Simulation summary

HSE06 on r2SCAN geometries run on amorphous oxide with a metal composition of In:Ga:Zn = 2:3:1, O atom (bonded to 2 In and 1 Ga; 3.11 Å from the defect) at interstitial H (charge -1; as H on metal; nearest metals In at 1.9 Å, In at 1.9 Å, In at 2.8 Å, Ga at 3.0 Å and Ga at 3.1 Å) (remark: such values missed their lab check; a learned potential made the glass; usually not the lowest form at this charge; includes a lasting rearrangement of the glass) finished: ¹⁷O quadrupole coupling constant (C_Q) = 5.33 MHz
HSE06 on r2SCAN geometries run on amorphous oxide of Ga and Zn in the atomic ratio 1:2, O atom (neighbours Ga at 1.84 Å (which has 4 O), Zn at 1.89 Å (4 O), Zn at 1.92 Å (4 O); H at 2.26 Å; 2.26 Å from the defect) at interstitial H (charge -1; as H on metal; nearest metals Ga at 1.5 Å, Ga at 2.6 Å, Zn at 2.9 Å, Zn at 3.0 Å and Ga at 3.1 Å) (remark: such values missed their lab check; a learned potential made the glass; usually not the lowest form at this charge; includes a lasting rearrangement of the glass) finished: ¹⁷O quadrupole coupling constant (C_Q) = 5.63 MHz, electric-field-gradient (EFG) asymmetry η = 0.46
HSE06 on r2SCAN geometries run on amorphous oxide with a metal composition of In:Ga:Zn = 3:1:1, O atom (bonded to 2 In and 2 Zn; 3.98 Å from the defect) at interstitial H (charge -1; as H on metal; nearest metals In at 1.9 Å, In at 1.9 Å, Ga at 3.2 Å, Ga at 3.3 Å and Ga at 3.3 Å) (remark: such values missed their lab check; a learned potential made the glass; usually not the lowest form at this charge) finished: ¹⁷O quadrupole coupling constant (C_Q) = 2.85 MHz
HSE06 on r2SCAN geometries run on amorphous oxide with a metal composition of In:Ga:Zn = 1:4:1, O atom (bonded to 3 Ga; 3.64 Å from the defect) at an O vacancy (charge +2; the missing O was bonded to 1 In, 2 Ga and 1 Zn; nearest metals Ga at 1.9 Å, Zn at 2.2 Å, In at 2.3 Å, Ga at 2.4 Å and Ga at 3.5 Å) (remark: such values missed their lab check; a learned potential made the glass; includes a lasting rearrangement of the glass) finished: ¹⁷O quadrupole coupling constant (C_Q) = 5.04 MHz
LAK on r2SCAN geometries run on amorphous oxide of In and Ga in the atomic ratio 2:1, O atom (bonded to 2 In and 1 Ga; 3.51 Å from the defect) at an O vacancy (charge +2; the missing O was bonded to 3 In; nearest metals In at 1.8 Å, In at 2.1 Å, In at 2.5 Å, In at 3.3 Å and Ga at 3.3 Å) (remark: such values missed their lab check; a learned potential made the glass; includes a lasting rearrangement of the glass) finished: ¹⁷O quadrupole coupling constant (C_Q) = 3.86 MHz
LAK on r2SCAN geometries run on amorphous oxide of In and Zn in the atomic ratio 1:2, O atom (bonded to 1 In and 3 Zn; 3.76 Å from the defect) at interstitial H (charge +1; as a hydroxyl; nearest metals Zn at 2.3 Å, In at 2.5 Å, In at 2.6 Å, In at 2.8 Å and In at 2.9 Å) (remark: such values missed their lab check; a learned potential made the glass; the sign means little, as η is near 1) finished: ¹⁷O quadrupole coupling constant (C_Q) = 2.38 MHz
HSE06 on r2SCAN geometries run on a-InGaZnO4 at a low density of 5.53 g/cm³, O atom (bonded to 1 Ga and 2 Zn; to 1 Ga and 3 Zn without the defect; 1.83 Å from the defect) at interstitial H (charge +1; as a hydroxyl; nearest metals Ga at 2.3 Å, Zn at 2.4 Å, Zn at 2.5 Å, Zn at 2.5 Å and Ga at 2.9 Å) (remark: such values missed their lab check; a learned potential made the glass) finished: ¹⁷O quadrupole coupling constant (C_Q) = 5.09 MHz
HSE06 on r2SCAN geometries run on amorphous oxide with a metal composition of In:Ga:Zn = 2:1:3, O atom (bonded to 4 Zn at 1.90 to 2.10 Å), defect-free, quenched sample 4 (remark: such values missed their lab check; a learned potential made the glass) finished: ¹⁷O quadrupole coupling constant (C_Q) = 4.31 MHz
HSE06 on r2SCAN geometries run on amorphous oxide with a metal composition of In:Ga:Zn = 1:1:4, O atom (bonded to 1 In and 3 Zn at 1.99 to 2.21 Å), defect-free, quenched sample 6 (remark: such values missed their lab check; a learned potential made the glass) finished: ¹⁷O quadrupole coupling constant (C_Q) = -2.92 MHz
LAK on r2SCAN geometries run on amorphous oxide with a metal composition of In:Ga:Zn = 1:1:2, O atom (bonded to 2 In, 1 Ga and 1 Zn; to 1 In, 1 Ga and 1 Zn without the defect; 3.30 Å from the defect) at an O vacancy (charge +2; the missing O was bonded to 1 In and 2 Ga; nearest metals Ga at 1.8 Å, In at 2.4 Å, Ga at 2.7 Å, Ga at 3.2 Å and In at 3.6 Å) (remark: such values missed their lab check; a learned potential made the glass) finished: ¹⁷O quadrupole coupling constant (C_Q) = -3.16 MHz
r²SCAN run on amorphous Ga-Zn oxide (Ga:Zn = 2:1), O atom (bonded to 2 Ga and 1 Zn; 2.95 Å from the defect) at an O vacancy (charge +2; the missing O was bonded to 2 Ga and 1 Zn; nearest metals Zn at 2.6 Å, Zn at 3.0 Å, Ga at 3.1 Å, Ga at 3.2 Å and Ga at 3.6 Å) (remark: such values missed their lab check; a learned potential made the glass) finished: ¹⁷O quadrupole coupling constant (C_Q) = -6.04 MHz, electric-field-gradient (EFG) asymmetry η = 0.66
r²SCAN run on amorphous oxide with a metal composition of In:Ga:Zn = 3:2:1, O atom (bonded to 3 In and 1 Zn at 2.09 to 2.32 Å), defect-free, quenched sample 4 (remark: such values missed their lab check; a learned potential made the glass; the sign means little, as η is near 1) finished: ¹⁷O quadrupole coupling constant (C_Q) = 3.09 MHz, electric-field-gradient (EFG) asymmetry η = 0.96
r²SCAN run on amorphous In-Ga oxide (In:Ga = 1:5), O atom (bonded to 2 Ga; 2.81 Å from the defect) at interstitial H (charge -1; as H on metal; nearest metals Ga at 1.6 Å, Ga at 2.3 Å, Ga at 2.4 Å, Ga at 2.8 Å and Ga at 3.0 Å) (remark: such values missed their lab check; a learned potential made the glass; usually not the lowest form at this charge) finished: ¹⁷O quadrupole coupling constant (C_Q) = -5.90 MHz, electric-field-gradient (EFG) asymmetry η = 0.57
HSE06 on r2SCAN geometries run on amorphous oxide of In and Zn in the atomic ratio 5:1, O atom (bonded to 4 In; 2.96 Å from the defect) at an O vacancy (charge 0; the missing O was bonded to 3 In; nearest metals In at 1.7 Å, In at 1.8 Å, In at 2.1 Å, In at 3.5 Å and In at 3.8 Å) (remark: such values missed their lab check; a learned potential made the glass; it may ionize in a larger cell) finished: ¹⁷O quadrupole coupling constant (C_Q) = 2.44 MHz
LAK on r2SCAN geometries run on amorphous oxide of In and Zn in the atomic ratio 1:1, O atom (bonded to 1 In and 3 Zn; 3.68 Å from the defect) at an O vacancy holding one H (charge +1; as H on metal; the missing O was bonded to 1 In and 2 Zn; nearest metals Zn at 1.8 Å, In at 2.1 Å, Zn at 2.4 Å, Zn at 3.4 Å and Zn at 3.5 Å) (remark: such values missed their lab check; a learned potential made the glass; the structure isn't a minimum in HSE06) finished: ¹⁷O quadrupole coupling constant (C_Q) = 3.10 MHz
r²SCAN run on amorphous oxide of In and Zn in the atomic ratio 1:5, O atom (bonded to 1 In and 3 Zn; 2.90 Å from the defect) at interstitial H (charge -1; as H on metal; nearest metals Zn at 1.6 Å, Zn at 1.7 Å, Zn at 2.4 Å, Zn at 2.5 Å and In at 3.1 Å) (remark: such values missed their lab check; a learned potential made the glass; usually not the lowest form at this charge) finished: ¹⁷O quadrupole coupling constant (C_Q) = -2.14 MHz, electric-field-gradient (EFG) asymmetry η = 0.85
HSE06 on r2SCAN geometries run on amorphous Ga-Zn oxide (Ga:Zn = 1:5), O atom (bonded to 1 Ga and 3 Zn at 1.87 to 2.27 Å), defect-free, quenched sample 5 (remark: such values missed their lab check; a learned potential made the glass) finished: ¹⁷O quadrupole coupling constant (C_Q) = -3.45 MHz
LAK on r2SCAN geometries run on amorphous In-Ga oxide (In:Ga = 1:2), O atom (neighbours Ga at 1.87 Å (which has 4 O), In at 2.06 Å (7 O), In at 2.18 Å (6 O); 3.84 Å from the defect) at an O vacancy (charge 0; the missing O was bonded to 1 In and 2 Ga; nearest metals Ga at 1.5 Å, In at 1.5 Å, Ga at 2.5 Å, Ga at 3.3 Å and In at 3.4 Å) (remark: such values missed their lab check; a learned potential made the glass) finished: ¹⁷O quadrupole coupling constant (C_Q) = 2.97 MHz, electric-field-gradient (EFG) asymmetry η = 0.60
LAK on r2SCAN geometries run on amorphous oxide of Ga and Zn in the atomic ratio 1:1, O atom (bonded to 2 Ga and 1 Zn; 2.86 Å from the defect) at interstitial H (charge -1; as H on metal; nearest metals Zn at 1.7 Å, Zn at 1.8 Å, Ga at 3.0 Å, Ga at 3.1 Å and Ga at 3.1 Å) (remark: such values missed their lab check; a learned potential made the glass; usually not the lowest form at this charge) finished: ¹⁷O quadrupole coupling constant (C_Q) = 5.19 MHz
r²SCAN run on amorphous oxide with a metal composition of In:Ga:Zn = 2:1:1, O atom (bonded to 3 In and 1 Ga; 2.93 Å from the defect) at interstitial H (charge -1; as H on metal; nearest metals In at 1.8 Å, In at 2.1 Å, In at 2.8 Å, Ga at 3.1 Å and In at 3.2 Å) (remark: such values missed their lab check; a learned potential made the glass; usually not the lowest form at this charge) finished: ¹⁷O quadrupole coupling constant (C_Q) = -1.99 MHz, electric-field-gradient (EFG) asymmetry η = 0.70
LAK on r2SCAN geometries run on In2O3 with an amorphous structure, O atom (bonded to 4 In; to 3 In without the defect; 2.37 Å from the defect) at interstitial H (charge -1; as H on metal; nearest metals In at 1.8 Å, In at 2.0 Å, In at 2.9 Å, In at 3.1 Å and In at 3.1 Å) (remark: such values missed their lab check; a learned potential made the glass; usually not the lowest form at this charge; includes a lasting rearrangement of the glass) finished: ¹⁷O quadrupole coupling constant (C_Q) = 3.52 MHz
HSE06 on r2SCAN geometries run on amorphous oxide of Ga and Zn in the atomic ratio 5:1, O atom (bonded to 2 Ga and 1 Zn at 1.86 to 2.09 Å), defect-free, quenched sample 6 (remark: such values missed their lab check; a learned potential made the glass) finished: ¹⁷O quadrupole coupling constant (C_Q) = 5.61 MHz
HSE06 on r2SCAN geometries run on amorphous oxide with a metal composition of In:Ga:Zn = 5:1:6, O atom (bonded to 1 In and 3 Zn; 3.20 Å from the defect) at interstitial H (charge +1; as a hydroxyl; nearest metals Zn at 2.4 Å, In at 2.5 Å, In at 2.6 Å, In at 2.7 Å and In at 3.0 Å) (remark: such values missed their lab check; a learned potential made the glass; the structure isn't a minimum in HSE06; the sign means little, as η is near 1) finished: ¹⁷O quadrupole coupling constant (C_Q) = -1.94 MHz
HSE06 on r2SCAN geometries run on amorphous In-Zn oxide (In:Zn = 2:1), O atom (bonded to 2 In and 2 Zn; 3.39 Å from the defect) at interstitial H (charge +1; as a hydroxyl; nearest metals In at 2.6 Å, In at 2.7 Å, In at 3.0 Å, In at 3.1 Å and In at 3.1 Å) (remark: such values missed their lab check; a learned potential made the glass; includes a lasting rearrangement of the glass; the sign means little, as η is near 1) finished: ¹⁷O quadrupole coupling constant (C_Q) = -2.64 MHz